Calculated properties

Task: estimate the r²SCAN result for BaMg2Sn2 (P4/nmm, no. 129) (r²SCAN geometry).
Answer: a-axis ρ₀λ figure of merit in the constant-mean-free-path approximation 34.2 ×10⁻¹⁶ Ω m², resistivity–mean free path product for transport along c, constant-λ approximation 543 ×10⁻¹⁶ Ω m² and ρ0λ from the directionally averaged conductivity in the constant-mean-free-path approximation 49.8 ×10⁻¹⁶ Ω m²

Q: What does r²SCAN give for Pd13Ga5 (C2/m, no. 12) (relaxed using the r2SCAN functional, b the shortest axis and a the longest)?
A: The ρ0λ from the directionally averaged conductivity in the constant-mean-free-path approximation is 21.8 ×10⁻¹⁶ Ω m².

Task: estimate the HSE result for ZrNi2 (Fd-3m, no. 227) (r²SCAN geometry) (remark: the lattice has imaginary phonons at 295 K in one or more functionals).
Answer: resistivity–mean free path product, constant-λ approximation 13.3 ×10⁻¹⁶ Ω m²

Q: What does GGA-PBEsol give for CsCu4Se3 (P4/mmm) (r2SCAN structure)?
A: The a-axis ρ₀λ figure of merit in the constant-mean-free-path approximation is 24.2 ×10⁻¹⁶ Ω m², the resistivity–mean free path product for transport along c, constant-λ approximation is 138 ×10⁻¹⁶ Ω m² and the ρ0λ from the directionally averaged conductivity in the constant-mean-free-path approximation is 33.3 ×10⁻¹⁶ Ω m².

Q: What does HSE give for BaCu2P4 (Fddd) (r2SCAN structure, axes a < b < c) (remark: its Fermi surface is small, so slight doping could change this greatly)?
A: The a-axis ρ₀λ figure of merit in the constant-mean-free-path approximation is 325 ×10⁻¹⁶ Ω m², the b-axis ρ₀λ figure of merit in the constant-mean-free-path approximation is 285 ×10⁻¹⁶ Ω m², the resistivity–mean free path product for transport along c, constant-λ approximation is 286 ×10⁻¹⁶ Ω m² and the ρ0λ from the directionally averaged conductivity in the constant-mean-free-path approximation is 298 ×10⁻¹⁶ Ω m².

Task: estimate the GGA-PBEsol result for θ-CuGa2 (P4/mmm, no. 123) (remark: not checked against measurements).
Answer: a-axis ρ₀λ figure of merit in the constant-mean-free-path approximation 8.78 ×10⁻¹⁶ Ω m², resistivity–mean free path product for transport along c, constant-λ approximation 12.0 ×10⁻¹⁶ Ω m² and direction-averaged ρ₀λ product (constant mean free path approximation) 9.65 ×10⁻¹⁶ Ω m²

Q: What does HSE give for Au4Al (P213, no. 198) (r²SCAN geometry)?
A: The resistivity–mean free path product, constant-λ approximation is 21.8 ×10⁻¹⁶ Ω m².

Task: estimate the r2SCAN+SOC result for BaNiSn3 (I4mm, no. 107) (r²SCAN geometry).
Answer: a-axis ρ₀λ figure of merit in the constant-mean-free-path approximation 19.2 ×10⁻¹⁶ Ω m², resistivity–mean free path product for transport along c, constant-λ approximation 26.2 ×10⁻¹⁶ Ω m² and ρ0λ from the directionally averaged conductivity in the constant-mean-free-path approximation 21.1 ×10⁻¹⁶ Ω m²

Task: estimate the HSE result for Nb2InC MAX phase (r²SCAN geometry).
Answer: a-axis ρ₀λ figure of merit in the constant-mean-free-path approximation 12.9 ×10⁻¹⁶ Ω m², resistivity–mean free path product for transport along c, constant-λ approximation 21.8 ×10⁻¹⁶ Ω m² and ρ0λ from the directionally averaged conductivity in the constant-mean-free-path approximation 14.9 ×10⁻¹⁶ Ω m²

Task: estimate the LAK result for Li4RhH4 (I4/m) (r2SCAN structure).
Answer: a-axis ρ₀λ figure of merit in the constant-mean-free-path approximation 26.5 ×10⁻¹⁶ Ω m², resistivity–mean free path product for transport along c, constant-λ approximation 14.6 ×10⁻¹⁶ Ω m² and ρ0λ from the directionally averaged conductivity in the constant-mean-free-path approximation 20.9 ×10⁻¹⁶ Ω m²

Q: What does GGA-PBEsol give for KRh2As2 (I4/mmm, no. 139) (r²SCAN geometry)?
A: The a-axis ρ₀λ figure of merit in the constant-mean-free-path approximation is 17.6 ×10⁻¹⁶ Ω m², the resistivity–mean free path product for transport along c, constant-λ approximation is 104 ×10⁻¹⁶ Ω m² and the ρ0λ from the directionally averaged conductivity in the constant-mean-free-path approximation is 24.3 ×10⁻¹⁶ Ω m².

Task: estimate the GGA-PBEsol result for BaPd (Cmcm) (r2SCAN structure, axes a < c < b).
Answer: a-axis ρ₀λ figure of merit in the constant-mean-free-path approximation 111 ×10⁻¹⁶ Ω m², b-axis ρ₀λ figure of merit in the constant-mean-free-path approximation 101 ×10⁻¹⁶ Ω m², resistivity–mean free path product for transport along c, constant-λ approximation 47.5 ×10⁻¹⁶ Ω m² and ρ0λ from the directionally averaged conductivity in the constant-mean-free-path approximation 75.1 ×10⁻¹⁶ Ω m²

Task: estimate the r2SCAN+SOC result for Cd3In (Pm-3m) (remark: not checked against measurements; the phonons aren't converged; the lattice has imaginary phonons at 295 K in one or more functionals).
Answer: resistivity–mean free path product, constant-λ approximation 8.67 ×10⁻¹⁶ Ω m²

Task: estimate the LAK result for ScAgSn (P-62m) (r2SCAN structure).
Answer: a-axis ρ₀λ figure of merit in the constant-mean-free-path approximation 90.7 ×10⁻¹⁶ Ω m², resistivity–mean free path product for transport along c, constant-λ approximation 42.9 ×10⁻¹⁶ Ω m² and ρ0λ from the directionally averaged conductivity in the constant-mean-free-path approximation 66.1 ×10⁻¹⁶ Ω m²

Task: estimate the LAK result for Al5Mo (R-3c, no. 167) (r²SCAN geometry).
Answer: a-axis ρ₀λ figure of merit in the constant-mean-free-path approximation 22.4 ×10⁻¹⁶ Ω m², resistivity–mean free path product for transport along c, constant-λ approximation 20.0 ×10⁻¹⁶ Ω m² and ρ0λ from the directionally averaged conductivity in the constant-mean-free-path approximation 21.5 ×10⁻¹⁶ Ω m²

Q: What does r²SCAN give for Pt3Bi2Se2 (I213, no. 199) (r²SCAN geometry)?
A: The resistivity–mean free path product, constant-λ approximation is 32.5 ×10⁻¹⁶ Ω m².